Crystal, Space group, Theory, Remark, Formation energy from the elements [eV atom⁻¹]
Nb3Ta3Ti2, Immm, LDA, doubtful: it includes the strain energy of another functional's geometry, 0.0
Ag3Nb, Fm-3m, mBEEF, -, 0.4